- orthorhombic HfZrO₄ [Cmmm], substitutional Ga impurity at the Zr site (Ga_{Zr}): r2SCAN with HSE06 band edges + a polaron self-interaction correction (remark: such peaks were too low in GaN; this method missed its lab check on levels) emission maximum assuming radiative electron capture by a center of charge 0 3.22 eV
- 2H-MoS2 [P63/mmc], P on Mo's site: r2SCAN+rVV10 with HSE06 band edges (remark: such peaks were too low in GaN; this method missed its lab check on levels) emission maximum assuming radiative electron capture by a center of charge 0 1.01 eV
- monoclinic Al₇BN₈ [Cm], substitutional Ti impurity at the B site (Ti_{B}), alloy with ordered site occupancies: r2SCAN with HSE06 band edges (remark: such peaks were too low in GaN; this method missed its lab check on levels) luminescence band maximum for radiative capture of a hole by the defect with charge 0 2.59 eV
- 2H-MoTe₂ [P6₃/mmc], substitutional Y impurity at the Mo site (Y_{Mo}): r2SCAN+rVV10 with HSE06 band edges (remark: the carriers may be the host's own; such peaks were too low in GaN; this method missed its lab check on levels) emission maximum assuming radiative electron capture by a center of charge 0 0.66 eV
- o-HfO₂ [Pca2₁], substitutional Mo impurity at the Hf site (Mo_{Hf}): r2SCAN with HSE06 band edges (remark: such peaks were too low in GaN) emission maximum assuming radiative electron capture by a center of charge +1 2.54 eV
- alpha-AlF₃ [R-3c], substitutional S impurity at the F site (S_{F}): r2SCAN with HSE06 band edges (remark: such peaks were too low in GaN; this method missed its lab check on levels) luminescence band maximum for radiative capture of a hole by the defect with charge -1 5.03 eV
- InAl7N8 [Cm], interstitial Co, an ordered alloy: r2SCAN with HSE06 band edges (remark: a lower state may be missing; such peaks were too low in GaN) emission maximum assuming radiative electron capture by a center of charge +2 2.10 eV
- zincblende CdS [F-43m], substitutional N impurity at the S site (N_{S}): r2SCAN with HSE06 band edges (remark: such peaks were too low in GaN; this method missed its lab check on levels) emission maximum assuming radiative electron capture by a center of charge 0 1.03 eV
- zircon-type HfSiO₄, substitutional In impurity at the Hf site (In_{Hf}): r2SCAN with HSE06 band edges + a polaron self-interaction correction (remark: such peaks were too low in GaN; this method missed its lab check on levels) emission maximum assuming radiative electron capture by a center of charge 0 5.02 eV
- YAl3N4 [Cm], interstitial Co, an ordered alloy: r2SCAN with HSE06 band edges (remark: a lower state may be missing; a charge may not be stable; such peaks were too low in GaN) emission maximum assuming radiative electron capture by a center of charge +2 1.08 eV
- alpha-Al₂O₃ [R-3c], substitutional Fe impurity at the Al site (Fe_{Al}): r2SCAN with HSE06 band edges (remark: such peaks were too low in GaN; this method missed its lab check on levels) luminescence band maximum for radiative capture of a hole by the defect with charge -1 3.50 eV
- α-Si₃N₄, substitutional Re impurity at the Si site (Re_{Si}), Wyckoff 6c, CN = 4 (N), d_avg = 1.74 Å: r2SCAN with HSE06 band edges (remark: such peaks were too low in GaN) emission maximum assuming radiative electron capture by a center of charge +1 2.93 eV
- polar orthorhombic ZrO₂, substitutional Cu impurity at the Zr site (Cu_{Zr}): r2SCAN with HSE06 band edges (remark: such peaks were too low in GaN; this method missed its lab check on levels) emission maximum assuming radiative electron capture by a center of charge -1 2.75 eV
- ZnInGaO4 [R3m], W on Ga's site: r2SCAN with HSE06 band edges (remark: an unsure finite-size correction; such peaks were too low in GaN) luminescence band maximum for radiative capture of a hole by the defect with charge +2 1.20 eV
- h-BN [P63/mmc], Li on B's site: r2SCAN+rVV10 with HSE06 band edges (remark: such peaks were too low in GaN) emission maximum assuming radiative electron capture by a center of charge 0 2.40 eV
- YAG (Y₃Al₅O₁₂) [Ia-3d], substitutional N impurity at the O site (N_{O}): r2SCAN with HSE06 band edges (remark: such peaks were too low in GaN; this method missed its lab check on levels) emission maximum assuming radiative electron capture by a center of charge 0 2.15 eV
- cubic Sc2O3 [Ia-3], interstitial Cl: r2SCAN with HSE06 band edges (remark: a lower state may be missing; such peaks were too low in GaN) emission maximum assuming radiative electron capture by a center of charge 0 2.42 eV
- β-Ga₂O₃, Ag interstitial (Agᵢ): r2SCAN with HSE06 band edges (remark: a lower state may be missing; such peaks were too low in GaN) emission maximum assuming radiative electron capture by a center of charge +2 2.16 eV
- cubic ZnTe [F-43m], substitutional Sn impurity at the Zn site (Sn_{Zn}): r2SCAN+rVV10 with HSE06 band edges (remark: such peaks were too low in GaN) emission maximum assuming radiative electron capture by a center of charge +1 0.82 eV
- B-Ta₂O₅, As interstitial (Asᵢ): r2SCAN with HSE06 band edges (remark: a lower state may be missing; such peaks were too low in GaN) luminescence band maximum for radiative capture of a hole by the defect with charge -1 2.68 eV
- 3C-SiC [F-43m], Nb on Si's site: r2SCAN with HSE06 band edges + a polaron self-interaction correction (remark: such peaks were too low in GaN) luminescence band maximum for radiative capture of a hole by the defect with charge 0 1.76 eV
- rutile GeO₂ [P4₂/mnm], F interstitial (Fᵢ): r2SCAN with HSE06 band edges (remark: a lower state may be missing; such peaks were too low in GaN) luminescence band maximum for radiative capture of a hole by the defect with charge -1 0.73 eV
- cristobalite-like GeSe₂ [I-42d], substitutional vanadium impurity at the Ge site: r2SCAN+rVV10 with HSE06 band edges (remark: such peaks were too low in GaN; this method missed its lab check on levels) luminescence band maximum for radiative capture of a hole by the defect with charge -1 1.08 eV
- GaAl7N8 [Cm], Cr on Al's site, an ordered alloy, on the 4b site with 4 N neighbours at a mean 1.89 Å: r2SCAN with HSE06 band edges (remark: such peaks were too low in GaN; this method missed its lab check on levels) luminescence band maximum for radiative capture of a hole by the defect with charge 0 2.04 eV
- tetragonal BaTiO₃, substitutional Ga impurity at the Ti site (Ga_{Ti}): r2SCAN with HSE06 band edges + a polaron self-interaction correction (remark: the perfect host is probably unstable at 0 K; a charge may not be stable; such peaks were too low in GaN; this method missed its lab check on levels) emission maximum assuming radiative electron capture by a center of charge 0 2.06 eV
- Cu2O [Pn-3m], substitutional boron impurity at the copper site: r2SCAN with HSE06 band edges (remark: such peaks were too low in GaN) emission maximum assuming radiative electron capture by a center of charge +1 0.81 eV
- hexagonal La₂O₃, substitutional W impurity at the La site (W_{La}): r2SCAN with HSE06 band edges (remark: such peaks were too low in GaN) luminescence band maximum for radiative capture of a hole by the defect with charge +2 2.16 eV
- bixbyite In2O3 [Ia-3], Mn on In's site, on the 24d site with 6 O neighbours at a mean 2.19 Å: r2SCAN with HSE06 band edges (remark: the carriers may be the host's own; a charge may not be stable; such peaks were too low in GaN; this method missed its lab check on levels) emission maximum assuming radiative electron capture by a center of charge +2 1.42 eV
- C-type Y₂O₃, substitutional Ba impurity at the Y site (Ba_{Y}), Wyckoff 8a site, 6-fold coordinated by O, mean neighbour distance 2.28 Å: r2SCAN with HSE06 band edges + a polaron self-interaction correction (remark: such peaks were too low in GaN; this method missed its lab check on levels) emission maximum assuming radiative electron capture by a center of charge 0 3.38 eV
- trigonal YOF, Ti interstitial (Tiᵢ): r2SCAN with HSE06 band edges (remark: a lower state may be missing; an unsure finite-size correction; a charge may not be stable; such peaks were too low in GaN) emission maximum assuming radiative electron capture by a center of charge +3 3.25 eV
- 2H-MoSe₂ [P6₃/mmc], C interstitial (Cᵢ): r2SCAN+rVV10 with HSE06 band edges (remark: a lower state may be missing; such peaks were too low in GaN) luminescence band maximum for radiative capture of a hole by the defect with charge -1 0.37 eV
- diamond cubic Si, Al interstitial (Alᵢ): r2SCAN with HSE06 band edges (remark: a charge may not be stable; a lower state may be missing; such peaks were too low in GaN) emission maximum assuming radiative electron capture by a center of charge +2 0.88 eV